When Ca on Zr's site next to a vacancy of O in monoclinic ZrO2 (P21/c) (charge -1, spin 1/2, on the O site with 3 Zr at a mean 2.09 Å, about C1 symmetry, nucleus: O with 4 Zr at 2.16 to 2.27 Å, 2.21 Å from the atom with the most spin) is calculated with r2SCAN on HSE06 geometries (remark: in a test radical the isotropic part was over 25% off the all-electron value), the ¹⁷O hyperfine coupling (Axx + Ayy + Azz)/3 is -6.55 MHz and the ¹⁷O anisotropic HFCC A_aniso (A∥ = A_iso + 2A_aniso) is -1.46 MHz.
We ran LAK on r2SCAN geometries on an O atom (bonded to 2 In and 1 Ga; 2.67 Å from the defect) at an O vacancy holding one H (charge +1; as H on metal; the missing O was bonded to 2 Ga and 1 Zn; nearest metals Ga at 1.7 Å, Ga at 1.7 Å, Zn at 2.6 Å, Ga at 3.5 Å and Zn at 3.5 Å) in amorphous oxide with a metal composition of In:Ga:Zn = 2:3:1 (remark: such values missed their lab check; a learned potential made the glass; includes a lasting rearrangement of the glass) and found that its ¹⁷O quadrupole coupling constant (C_Q) is 2.41 MHz.
When the gas-phase protolysis Ir(acac)(cod) + HCOOH → Ir(HCOO)(cod) + Hacac (Hacac: acetylacetone (enol), acac: acetylacetonate, cod: 1,5-cyclooctadiene) is calculated with transition-state theory with Eckart tunneling on r2SCAN-D4//ωB97X-D3(BJ) (remark: the same calculation in ωB97M-V missed its lab check on rates), the log₁₀ of the second-order rate constant (cm³ molecule⁻¹ s⁻¹) in the infinite-pressure limit at 100 °C is -15.4, the log₁₀ of the second-order rate constant (cm³ molecule⁻¹ s⁻¹) in the infinite-pressure limit at 200 °C is -14.2, the log₁₀ of the second-order rate constant (cm³ molecule⁻¹ s⁻¹) in the infinite-pressure limit at 300 °C is -14.0 and the log₁₀ of the second-order rate constant (cm³ molecule⁻¹ s⁻¹) in the infinite-pressure limit at 400 °C is -14.1.
When a Ti atom (in C7H13N2Ti; bonded to 2 N and 5 C, and to N of the surface) of the adsorbed product of the step N-Ti(C5H5)(NMe2)2* + NH3 → N-Ti(C5H5)(NH2)(NMe2)* + HNMe2 (earlier: TiCp(NMe2)3 binds at N-H and loses NMe2 as HNMe2) on TiN(111) with NH adsorbed at 100% of the lattice positions that the next N atoms would occupy (at a coverage of 1.08/nm²) is calculated with RPBE ΔSCF on r2SCAN+rVV10 geometries (remark: not checked against measurements; an idealized termination; the product may have lower forms; less sure for a transition metal in a compound), the core-level Ti 2p3/2 binding-energy shift (relative to Ti bonded to 3 N and 5 C in gaseous TiCp(NMe2)3, after adding the adsorbate-free surface's work function) is -2.49 eV.